CsAlO$_{2}$ in Fd-3m, #227 / HSE / calculated bandgap 5.90 eV
PdTiMoS₆ in Cm, No. 8, freestanding sheet, 2 layers / PBE+D3(BJ) / average nearest-neighbour interatomic distance 2.383 Å / thickness between the outermost atoms 9.264 Å / average spacing between neighboring layers 5.624 Å
CrO$_{3}$ in Ama2, #40, neutral Cr-site vacancy, periodic cell with 32 atoms / r2SCAN+rVV10 / net spin magnetic moment per cell 0.000 μB / largest local spin magnetic moment μ$_{spin}$ 0.548 μB
Ga4PAs2Sb in R3m, Si substituting for As (site 2 of 2), 12.5% Si / GGA-PBEsol / cell parameter a 4.019 Å / cell parameter along the c axis 39.94 Å / average nearest-neighbor distance at the 4-coordinate dopant site 2.369 Å / atomic volume change ΔΩ/Ω$_{0}$ -0.639 %
Ga8Se7S in P3m1 / vdW-DF-cx (remark: doubtful: it includes the strain energy of another functional's geometry) / formation energy -0.57 eV/atom
TaN in P-62m, (10-10) surface, 12.0 Å film / PET-MAD-S 1.6 (machine-learned potential) / surface energy σ 2.86 J m-2
SnGe$_{4}$Si in Imm2, #44, (010) face, H-terminated 6.2 Å slab / AM05 / E$_{vac}$ − E$_{CBM}$ 3.38 eV
TiSiC$_{2}$ in R3m, #160 / MACE-MPA-0 (machine-learned potential) / C44 57.39 GPa / Poisson's ratio from the Hill-averaged bulk and shear moduli 0.333